Crystal, Case, Method, Remark, "Impurity segregation energy at its preferred segregation site, relative to its preferred site in bulk ruthenium (negative if bound) [eV]"
F at the Σ7 (0001) twist grain boundary in hcp Ru, 0.75 solute atoms per nm², DFT-r2SCAN, this method missed its lab check, -1.61